Calculated properties

| crystal | space group | case | method | remark | result |
|---|---|---|---|---|---|
| Nb2TaTiZn12 | I4/mmm | - | r2SCAN | - | ΔHf -0.18 eV/atom |
| BaMg2AgSi | I4mm | - | PET-OMat-S (machine-learned potential) | without LO-TO splitting | maximum zone-center phonon frequency (no LO-TO splitting) 254 cm⁻¹ |
| PbPt12Sn3 | Im-3m | - | vdW-DF2 | - | average DOS within approximately ±0.4 eV of the Fermi level 0.435 states/eV per atom; energy relative to the composition-weighted average of Pt3Sn and Pt3Pb in their Pm-3m forms 0.953 meV atom⁻¹ |
| B2 AlIr | - | Pb_Al center, Pb doping level: 3.12% | HSE06 | - | average DOS within approximately ±0.4 eV of the Fermi level 0.271 states/eV per atom |
| NiP2Si | P3m1 | - | PBEsol | - | Debye temperature ΘD from the average sound velocity 466.5 K |
| Zr4TiZn | P4/mmm | (110) surface, 8.7 Å film | LDA | - | work function 3.44 eV |
| Eu2I2O | Ibam | Cl_O center, 1 of 6 replaced | r2SCAN | doubtful | total spin moment per cell 84.7 μ_B; maximum spin magnetic moment on a single atom 6.611 μ_B |
| NbPdTe2 | P21/c | 2D sheet, 1-layer slab | SevenNet-l3i5 (machine-learned potential) | doubtful: it includes the strain energy of another functional's geometry | ΔHf -0.45 eV/atom |
| HfNb2Se6 | - | Sb_Nb center in a sheet, 1 of 6 replaced | HISS | - | work function 5.53 eV |
| Mn2Cr6Co | Immm | - | MEAM (force field) | doubtful: it relaxed to a cell whose proportions differ from the given one's by over 8% | V/N 12.0 A^3/atom |
| GaNiV(10-10) slab | P63/mmc | 10.7 Å thick film | LDA | - | work function 5.22 eV |
| AlGaPdRu | Pmmm | Zn_Ga center, 1 of 8 replaced | PBEsol | - | energy of substitution 0.09 eV |
| AlAs3B3P | Pm | neutral P_Al center, supercell size: 32 atoms | GFN1-xTB (tight binding) | - | average DOS within approximately ±0.4 eV of the Fermi level 0.023 states/eV per atom |
| Bi2Pd2Sr | P-1 | neutral Sr_Bi center (4-fold site), 30-atom supercell, referenced to the pure elements | HSE06 | doubtful: it includes the strain energy of another functional's geometry | defect formation enthalpy ΔHf -0.31 eV |
| Ag2Al5Cu5 | P3m1 | neutral V_Ag center (next to 9 Ag and 3 Al), supercell size: 48 atoms | r2SCAN+rVV10+SOC | - | average DOS within approximately ±0.4 eV of the Fermi level 0.307 states/eV per atom |
| Ru4ScZr3(10-10) slab | R-3m | 6.6 Å thick film | r2SCAN+SOC | doubtful: it includes the strain energy of another functional's geometry | surface energy γ 2.54 J/m2 |
| B2Cu2O6Sr | I4/mcm | Al_B center, 1 of 8 replaced | HSE06 | not the ground state | calculated largest Eg near the Fermi energy 3.320 eV; maximum spin magnetic moment on a single atom 0.743 μ_B |
| Mn5Ni(10-10) slab | P-62m | 14.8 Å thick film | PBEsol | doubtful | average DOS within approximately ±0.2 eV of the Fermi level 1.134 states/eV per atom; spin polarization near the Fermi level 11.17 %; maximum spin magnetic moment on a single atom 3.473 μ_B |
| Hf5In3 | Cmmm | neutral V_In center (next to 10 Hf and 2 In), supercell size: 32 atoms | HSE06 | - | average DOS within approximately ±0.4 eV of the Fermi level 0.648 states/eV per atom |
| BaGe7As6P6 | P-1 | - | r2SCAN | - | energy relative to the composition-weighted average of BaGe7P12 and BaGe7As12 in their R-3 forms 14.36 meV atom⁻¹ |
| MgNiP | P63/mmc | Te_P center, 1 of 8 replaced | PBEsol+DMFT | - | largest local d moment surviving at long times in the paramagnet 0.081 μ_B; largest instantaneous d-shell magnetic moment 0.954 μ_B |
| AlAsGa4Sb4 | Imm2 | - | AM05 | - | calculated E_LUMO − E_HOMO 0.172 eV |
| Cr2NiTe4 | I41/amd | Ge_Cr center, 1 of 8 replaced | vdW-DF2 | - | average DOS within approximately ±0.4 eV of the Fermi level 0.540 states/eV per atom; spin polarization near the Fermi level 17.96 %; total spin moment per cell 16.5 μ_B; maximum spin magnetic moment on a single atom 3.041 μ_B |
| Ge2ScY(010) slab | Pmc21 | 11.1 Å thick film | r2SCAN | - | surface energy γ 1.54 J/m2 |
| TiCoAl | I4mm | (100) surface, 8.5 Å film | BEEF-vdW | doubtful: it includes the strain energy of another functional's geometry | surface energy γ 2.39 J/m2 |
| FeIn4N4Ti7 | P-3m1 | middle dopant–dopant configuration | r2SCAN | - | average DOS within approximately ±0.4 eV of the Fermi level 0.527 states/eV per atom; spin polarization near the Fermi level -13.28 %; maximum spin magnetic moment on a single atom 2.827 μ_B |
| Al2MgSe4 | I-42m | - | HSE06 | - | calculated largest Eg near the Fermi energy 3.062 eV; calculated E_LUMO − E_HOMO 3.062 eV |
| CrPd3Ti4 | P4/mmm | neutral V_Pd center (13-fold site), supercell size: 32 atoms | r2SCAN | - | average DOS within approximately ±0.4 eV of the Fermi level 1.082 states/eV per atom |
| NbRu2Zn | Immm | - | r2SCAN | - | bulk elastic modulus 235 GPa |
| Mg3Y3PdCuAl | P3 | - | HISS | - | average DOS within approximately ±0.4 eV of the Fermi level 0.575 states/eV per atom |
| CoIn2Zr6 | P-62m | - | PBEsol | - | calculated band gap 0.00 eV |
| Cs2Pb2Se4Sr | C2/m | neutral Se_Pb center, supercell size: 27 atoms | HSE06 | - | calculated largest Eg near the Fermi energy 1.835 eV; calculated E_LUMO − E_HOMO 1.835 eV |